r2SCAN meta-GGA gives Cd5Be2O7 in Cc an E<sub>form</sub> of -1.64 eV atom⁻¹.
r2SCAN+rVV10 predicts that orthorhombic CuLa<sub>2</sub>CsSe<sub>4</sub> in Cmcm has a net magnetization of 0.00 μB per atom.
HSE06 hybrid DFT predicts that triclinic AlBe<sub>2</sub>CuTe<sub>3</sub>Se in P1 (carriers: holes) has a hole mass m<sub>h</sub> along the lowest-mass direction with the HSE06 hybrid functional of 0.24 m0, a HSE06 hole effective mass along the heaviest direction of 1.04 m0, an assured hole density-of-states effective mass (HSE06) of 0.45 m0, a HSE06 hole complexity factor of 1.1, an assured valence-band Fermi surface complexity factor N<sub>v</sub>*K* from HSE06 of 1.1 and a minimum vertical separation between the two highest valence bands near the VBM (HSE06) of 0.07 eV.
r2SCAN+rVV10 predicts that cubic BiCs<sub>3</sub>Se<sub>3</sub> in P2<sub>1</sub>3 has a net magnetization of 0.00 μB per atom.
HSE06 hybrid DFT predicts that Y4C7 in P21/c has a calculated band gap E<sub>g</sub> of 1.18 eV.
r2SCAN meta-GGA gives NiRuSbTe3 in P21 a net magnetization of 0.00 μB per atom.
r2SCAN+rVV10 gives Ba2BiMgO6 in Fm-3m a D<sub>calc</sub> of 6.99 g/cm3, an energy relative to competing phases of 68 meV per atom, a cohesive energy of the solid of 4.85 eV atom⁻¹ and an electronic density of states at the Fermi level N(E<sub>F</sub>) of 0.54 per eV per atom.
r2SCAN meta-GGA gives orthorhombic PbAl<sub>7</sub>Au<sub>24</sub>La<sub>16</sub> in Fmm2 a V/N of 24.4 Å^3/atom.
r2SCAN meta-GGA gives a (0001)-oriented surface of rhombohedral Pd<sub>2</sub>Os<sub>5</sub> in R-3m a surface energy γ of 1.37 J m-2.
r2SCAN meta-GGA gives trigonal SnInCdNi<sub>9</sub>N<sub>3</sub> in P3m1 a V/N of 11.3 Å^3/atom.
r2SCAN+rVV10 gives trigonal Re<sub>2</sub>WNiZn<sub>2</sub>O<sub>14</sub> in P-31c a V/N of 12.5 Å^3/atom.
r2SCAN meta-GGA gives hexagonal Ir<sub>2</sub>Ru<sub>3</sub>V in P-62m a square root of the Fermi-surface average of v_F² of 4.79 10⁵ m/s, a plasma frequency along the a axis of 4.76 eV, a plasma frequency along the b axis of 4.76 eV and an unscreened plasma frequency along c of 4.98 eV.
r2SCAN meta-GGA gives the (211) surface of C15 ZrZn2 in Fd-3m a vacuum work function of 3.96 eV.
r2SCAN+rVV10 with independent particles and HSE06's gap, at long wavelengths gives monoclinic ordered Mg<sub>1.25</sub>Cd<sub>0.75</sub>HfO<sub>4</sub> in C2 (gap: HSE06, wavelength: 589, thickness: 500) a zero-frequency IPA refractive index n(0) of 1.89 and a long-wavelength birefringence in the independent-particle approximation of 0.008.
r2SCANh predicts that CuZn10GaS12 in P3 has a calculated fundamental gap including spin–orbit effects of 2.72 eV and an energy relative to competing phases of 8 meV per atom.
r2SCAN meta-GGA gives the (011) surface of Zr3NiN in Cmcm (no spin) a vacuum work function of 3.55 eV.